DFT results

Q: What does r²SCAN give for Cs2MgI2Cl2 (I4/mmm, no. 139) (-2.25% uniaxial strain along [100], other dimensions held)?
A: The lowest optical phonon at the zone centre (negative if imaginary) is 36.84 cm⁻¹, the mean electronic relative permittivity is 3.032 and the long-wavelength refractive index (mean over directions) is 1.741.

Task: estimate the r²SCAN result for RbNaCdF6 (P312, no. 149) (+1.5% shear strain between [11-20] and [0001]).
Answer: lowest optical phonon at the zone centre (negative if imaginary) 36.68 cm⁻¹

Q: What does r2SCAN+D3(BJ) give for HfS2 (R-3m, no. 166) (at 1 GPa)?
A: The lowest optical phonon at the zone centre (negative if imaginary) is 161.0 cm⁻¹.

Q: What does LDA give for SnGeSe4 (Cmmm, no. 65)?
A: The lowest optical phonon at the zone centre (negative if imaginary) is -83.02 cm⁻¹.

Q: What does GGA-PBEsol give for Ti3MoSi2 (Cmmm, no. 65)?
A: The lowest optical phonon at the zone centre (negative if imaginary) is 163.2 cm⁻¹, the electron-phonon coupling constant λ is 0.596 and the electrons' mean free path at 300 K is 2.444 nm.

Q: What does PET-OMat-S+D3(BJ) (machine-learned potential) give for Ga3AlN2P2 (Cm, no. 8) (+1.5% uniaxial strain along [010], other dimensions held)?
A: The lowest optical phonon at the zone centre (negative if imaginary) is 83.94 cm⁻¹.

Task: estimate the MACE-MPA-0+D3(BJ) (machine-learned potential) result for BaS2 (Immm) (+1.2% biaxial strain in the (010) plane).
Answer: lowest optical phonon at the zone centre (negative if imaginary) 83.78 cm⁻¹

Q: What does vdW-DF-C09 give for tetragonal CHN?
A: The lowest optical phonon at the zone centre (negative if imaginary) is 258.7 cm⁻¹.

Task: estimate the GGA-PBEsol result for Sr4InGa5Si2 (Imm2, no. 44).
Answer: lowest optical phonon at the zone centre (negative if imaginary) 26.22 cm⁻¹

Q: What does SevenNet-0 (machine-learned potential) give for Ni3In2Te2 (R-3m, no. 166)?
A: The lowest optical phonon at the zone centre (negative if imaginary) is -39.68 cm⁻¹.

Task: estimate the PET-OMat-S (machine-learned potential) result for RuCo2Ga (Fm-3m) (on the lattice of FeCo2Ga).
Answer: lowest optical phonon at the zone centre (negative if imaginary) 196.6 cm⁻¹

Task: estimate the Stillinger-Weber (force field) result for Cd4Zn3S5Te2 (R3m) (at 3 GPa).
Answer: lowest optical phonon at the zone centre (negative if imaginary) 31.85 cm⁻¹

Task: estimate the r²SCAN result for CoPt2Al4 (R-3m) (+2.4% biaxial strain in the (0001) plane).
Answer: lowest optical phonon at the zone centre (negative if imaginary) 75.39 cm⁻¹

Q: What does r²SCAN give for Ga2Al2N3As (Cmm2, no. 35) (on the lattice of Ga2Al2N3P)?
A: The lowest optical phonon at the zone centre (negative if imaginary) is 141.2 cm⁻¹.

Task: estimate the PET-OMAD-S (machine-learned potential) result for KLi2SeCl (I4mm, no. 107).
Answer: lowest optical phonon at the zone centre (negative if imaginary) 77.13 cm⁻¹

Task: estimate the rVV10 result for HgP2 (P-3m1).
Answer: lowest optical phonon at the zone centre (negative if imaginary) 18.39 cm⁻¹